First-principles data

compound  space group  system  functional  result
Ba3Zr2O7  Immm  on the lattice of Ba3Ti2O7  r2SCAN meta-GGA  average nearest-neighbor distance 2.176 Å; average Zr-site bond length (6 nearest neighbors) 2.034 Å
Ca3Cu2O4Cl2  I4/mmm  +2% biaxial strain in the (100) plane, other dimensions held  r2SCAN meta-GGA  average nearest-neighbor distance 2.243 Å; minimum distance from O to its nearest neighbors 1.925 Å; maximum first-shell bond length around oxygen 1.963 Å
Pt2CuAl4  C2/m  on the lattice of Ni2CuAl4  r2SCAN meta-GGA  average nearest-neighbor distance 2.416 Å; average Pt-site bond length (11 nearest neighbors) 2.629 Å
Ba3SrCu4O8  Cm  +3% biaxial strain in the (010) plane, other dimensions held  r2SCAN meta-GGA  average nearest-neighbor distance 2.111 Å; minimum distance from Cu to its nearest neighbors 1.893 Å; maximum first-shell bond length around copper 2.035 Å
Y3GaO6  Cmc21  +2.4% uniaxial strain along [100], other dimensions held  HSE06 hybrid DFT  average nearest-neighbor distance 2.037 Å; minimum distance from Y to its nearest neighbors 2.202 Å; maximum first-shell bond length around yttrium 2.588 Å
AgCu4PtSn2  Pmm2  on the lattice of AgCu4NiSn2  r2SCAN meta-GGA  average nearest-neighbor distance 2.661 Å; average Pt-site bond length (12 nearest neighbors) 2.743 Å
LiNbIrAl  P-42m  +1.6% biaxial strain in the (100) plane, other dimensions held  r2SCAN meta-GGA  average nearest-neighbor distance 2.640 Å; minimum distance from Al to its nearest neighbors 2.628 Å; maximum first-shell bond length around aluminum 3.168 Å
TiCo2As2  P-3m1  +1.5% uniaxial strain along [1-100], other dimensions held  r2SCAN meta-GGA  average nearest-neighbor distance 2.347 Å; minimum distance from Ti to its nearest neighbors 2.647 Å; maximum first-shell bond length around titanium 2.669 Å